Calculated properties

wurtzite AlN (P63mc), Sb on N's site, charge +3, spin 3/2, about C3v symmetry, nucleus: N with 4 Al at 1.83 to 1.92 Å, 3.17 Å from the atom with the most spin, mean of 6 alike / DD-PBE0 on HSE06 geometries (remark: the ground state is unsure; the sign means little, as η is near 1) / CQ(¹⁴N): -0.32 MHz
gallium(III) nitride, Zn–Zn defect pair (Zn_Ga–Zn_Ga), charge 0, spin 1, about Cs symmetry, nucleus: N with 3 Ga at 1.92 to 1.94 Å and 1 Zn at 2.02 Å, 3.21 Å from the atom with the most spin, mean of 2 alike / HSE06 hybrid DFT (remark: probably depends on the cell's size; the sign means little, as η is near 1) / CQ(¹⁴N): 0.35 MHz / quadrupolar asymmetry parameter ηQ: 0.99